Computed values

Within r2SCAN+SOC, a neutral rhodium vacancy (VRh) in TiRh2Sn intermetallic [I4/mmm, No. 139] (32 atoms per supercell) (remark: doubtful: the average over energy may be far from the value at the Fermi level itself, and can even change the other way) is found to have a DOS within ~0.4 eV of EF of 0.430 states/eV per atom.
Fe2Co3NiPd2 intermetallic [P-1, No. 2] was studied in hybrid DFT (HSE06), where its DOS within ~0.4 eV of EF equals 0.346 states/eV per atom, its spin polarisation near the Fermi level equals -37.91 % and its largest on-site spin moment equals 3.193 μB.